| formula | symmetry | system | functional | remark | result | measured |
|---|---|---|---|---|---|---|
| Sc2PAs | P63/mmc | (11-20) surface plane, 5.6 Å thick layer | DFT-r2SCAN | - | E_vac − E_CBM 4.21 eV | - |
| In4Ga3AlP8 | Pm | - | DFT-HSE06 | - | calculated largest spacing between adjacent energy levels near the Fermi level 1.800 eV; calculated HOMO-LUMO gap 1.800 eV | - |
| FeIr4Co3 | C2/m | - | optPBE-vdW | - | DOS near E_F (about ±0.4 eV) 1.416 states/eV per atom; DOS spin polarization near E_F -2.12 %; highest spin moment of any atom 2.431 Bohr magnetons | - |
| Ti5Se4 | I4/m | Mg-on-Ti substitution (Mg_Ti) (12-fold site), 1 out of 15 | DFT-PBEsol | - | substitution energy 1.41 eV | - |
| MgMnPd14 | P4/mmm | neutral Pd vacancy defect (Vac_Pd) (site 4 of 5), 32-atom simulation cell | r2SCAN+rVV10 | - | DOS near E_F (about ±0.4 eV) 1.073 states/eV per atom; DOS spin polarization near E_F -7.91 %; highest spin moment of any atom 4.277 Bohr magnetons | - |
| Hf3TaSe4Te4 | Cm | ultrathin sheet, number of layers: 1 | DFT (LDA) | - | DOS near E_F (about ±0.2 eV) 0.414 states/eV per atom | - |
| Ni6Sb | P4/mmm | Co-on-Ni substitution (Co_Ni) (site 2 of 3), 1 out of 24 | optB86b-vdW | doubtful: it includes the strain energy of another functional's geometry | substitution energy -0.02 eV | - |
| NiAl3 | Pnma | (001) surface plane, 12.0 Å thick layer | MEAM (force field) | - | surface energy 0.88 J/m² | - |
| HfTaC2 | P4/nmm | (100) surface plane, 6.4 Å thick layer | DFT-r2SCAN | - | DOS near E_F (about ±0.2 eV) 0.420 states/eV per atom | - |
| Sr2ScBiO6 | R-3 | (11-20) surface plane, 11.6 Å thick layer | HSEsol | - | calculated E_g^dir 2.857 eV | - |
| Mn3Co4Ga | I4/mmm | (100) surface, 4.0 Å film | DFT-r2SCAN | - | net magnetization 2.38 μB/atom | - |
| TaWS4 | Pmmn | ultrathin sheet, 3-layer | r2SCAN+D3(BJ) | - | work function φ 6.04 eV | - |
| CsRbSn4Br10 | I422 | - | DFT-HSE06 | - | mixing energy relative to RbSn2Br5 and CsSn2Br5 in the I4/mcm structure 0.718 meV per atom | - |
| In2S3 | R-3c | (11-20) surface, 6.6 Å film | DFT-HSE06 | - | ionization potential (IP) 6.82 eV | - |
| CoPt4Cu5 | P-1 | - | DFT-PBEsol | - | B_0 219 GPa | - |
| Rb2CdFCl3 | Immm | Na-on-Rb substitution (Na_Rb), 1 out of 10 | DFT-r2SCAN | - | a-axis length 4.423 Å; length of lattice vector b 5.194 Å; unit-cell edge length c 16.50 Å; doped-site bond distance d_avg, averaged over the 9 nearest neighbours 3.317 Å; volume change per atom -1.949 % | - |
| Cu4Al3 | R3m | Zn-on-Al substitution (Zn_Al) (site 3 of 3), 8.33% Zn-doped | DFT-r2SCAN | - | DOS near E_F (about ±0.4 eV) 0.276 states/eV per atom | - |
| AsS2 | - | ultrathin sheet | DFT-r2SCAN | - | E_vac − E_CBM 3.71 eV | - |
| GeSi4C2 | Cm | - | DFT-r2SCAN | - | a-axis length 5.870 Å; length of lattice vector b 3.389 Å; unit-cell edge length c 20.38 Å | - |
| Ba2InO3F | P4/nmm | (100) surface plane, 6.2 Å thick layer | DFT-r2SCAN | - | surface energy 0.84 J/m² | - |
| Ba3Mg4Zn4 | I-42m | La substituting for Ba, 1 in 9 | DFT-HSE06 | - | DOS near E_F (about ±0.4 eV) 0.696 states/eV per atom | - |
| TiRuGe | Pnma | - | DFT-HSE06 | - | DOS near E_F (about ±0.4 eV) 0.172 states/eV per atom | - |
| RbGdTe4 | P4/nbm | (100) surface, 13.5 Å film | DFT-r2SCAN | - | E_vac − E_CBM 3.61 eV | - |
| HfSn2S3Se3 | R3 | - | DFT (LDA) | - | m_e* 0.46 m₀ | - |
| SrAg2Te2 | I4/mmm | (100) surface plane, 4.2 Å thick layer | HLE17 | - | E_vac − E_CBM 3.92 eV | - |
| CuAsO4 | I41md | (110) surface, 9.0 Å film | rSCAN | doubtful: it includes the strain energy of another functional's geometry | surface energy 0.51 J/m² | - |
| HfPtAl | P-62m | (10-10) surface plane, 12.3 Å thick layer | DFT-r2SCAN | - | surface energy 2.24 J/m² | - |
| hexagonal perovskite Ba5Nb4O15 | - | Ni-on-Nb substitution (Ni_Nb) (3-fold site), 1 out of 4 | DFT-PBEsol | - | calculated HOMO-LUMO gap 0.000 eV | - |
| IrSbTe | P213 | - | DFT-HSE06 | - | a-axis length 6.403 Å; density ρ 11.17 g/cc; mean NN distance 2.650 Å; minimum nearest-neighbour distance 2.643 Å | a = 6.397 Å (pyrite type, 298 K, ordered), density = 11.2 g/cm³ (pyrite type, 298 K, ordered, X-ray density) |
| HfScMn4Al8 | P4/mmm | - | DFT-PBEsol | - | B_0 121 GPa | - |
| Mg4Cd4S2AsTe5 | C2 | long dopant–dopant distance | DFT (LDA) | doubtful: the moment doesn't fit the electron count, so bands are partly filled on this k-mesh | total magnetic moment per cell 1.559 Bohr magnetons; highest spin moment of any atom 0.494 Bohr magnetons | - |
| SnSSe | - | Sb substituting for S in a sheet, 1 in 12 | HSE12 | doubtful | ionization potential (IP) 6.53 eV | - |